Computed values

crystal, symmetry, system, theory, remark, electron affinity (EA) [eV]
AlPSiS, -, "neutral Si vacancy in a sheet, 48-atom cell", r2SCAN meta-GGA, doubtful, 5.60
(110)-oriented wolframite-type MgMoO4 surface, -, 7.2 Å film, TASK, -, 4.13
sanguite (KCuCl3), P21/c, "(010) surface, 13.7 Å film", r2SCAN meta-GGA, not the ground state, 4.85
(010)-oriented monoclinic MgBeCd2Te4 surface, Cm, 6.6 Å film, MS1, -, 3.40
Mo2S2SeTe, Pm, "sheet, 4 layers", DFT-LDA, doubtful, 4.07
ScOI, -, "S dopant on an O site (site 2 of 2) in a sheet, 1 in 8", r²SCAN+D3(BJ)-ATM, doubtful, 3.85
(100)-oriented orthorhombic Ba2PbF6 surface, Immm, 6.4 Å film, HSE06 hybrid DFT, -, 0.66
(010)-oriented triclinic CsLiCdO2 surface, P-1, 5.6 Å film, DFT (PBEsol), -, 2.27
(11-20)-oriented hexagonal SrCuAs surface, P63/mmc, 4.2 Å film, DFT-LDA, -, 2.93
(010)-oriented monoclinic Sr2HfPbO6 surface, P21/c, 5.9 Å film, r2SCAN meta-GGA, -, 3.07
Bi2SSe2, -, "neutral Se vacancy (3-fold site) in a sheet, 35-atom cell", GAM, doubtful, 5.00
(11-20)-oriented trigonal MgCdZn2Te4 surface, P3m1, 4.4 Å film, r²SCAN+rVV10, -, 2.94